Calculated properties

[r²SCAN] Ca2ZrRh4As3 (space group P-4m2, No. 115): Ca 3d projected DOS at the Fermi level (states/eV per Ca atom) = 0.26, Zr 4d projected DOS at the Fermi level (states/eV per Zr atom) = 0.76, Rh 4d projected DOS at the Fermi level (states/eV per Rh atom) = 0.36, As 4s projected DOS at the Fermi level (states/eV per As atom) = 0.028, As 4p projected DOS at the Fermi level (states/eV per As atom) = 0.28